DFT results

crystalline SiGe (F-43m) containing 6.25 Zn_Si impurities per hundred Si sites (1.5×10²¹ cm⁻³), non-SOC calculation, ordered alloy host at its undoped r2SCAN lattice constants, periodic neutral impurity array / HSE06 on r²SCAN geometries (remark: this method missed its lab check) / calculated energy gap change due to doping, between the band edges of host character: -0.298 eV
a-Al₃O₃N, reaction Al-O + H2 → Al-H + H-O of one molecule with one Al-O bond, at one 1.78 Å bond picked for a low product, with the attacked Al bonded to 4 O and 1 N, and the leaving O to 3 Al at angles of 131° and 134° to the bond, at the transition state / r²SCAN+rVV10 (remark: a learned potential made the glass; other bonds change too; the attacked bond doesn't fully break) / net Bader charge of the aluminum atom under attack: 2.49 e / atoms-in-molecules (AIM) net charge of the leaving oxygen: -1.47 e / Bader effective charge of the attacking H atom from the molecule: -0.74 e / net Bader charge on the transferring H: 0.54 e